{"compound": "trigonal AgMg2InO4", "space_group": "P-3m1, No. 164", "method": "r²SCAN", "net spin moment [μ_B/atom]": 0.0}
{"compound": "triclinic Cs2WO(O2)F4", "space_group": "P1, No. 1", "method": "r²SCAN+rVV10", "net spin moment [μ_B/atom]": 0.0}